First-principles data

[rev-vdW-DF2] CHC(O)O* + O* → CC(O)O* + OH* step on the (10-15) surface of Ru: transition-state C–H bond length for the bond being broken = 1.46 angstrom, H–O distance in the transition state, forming bond = 1.28 angstrom, rigid-slab imaginary frequency at the first-order saddle point, given as a positive number = 1656 cm-1, q_ads(TS), net Bader charge = -1.81 e, ZPVE correction to the forward barrier height = -0.14 eV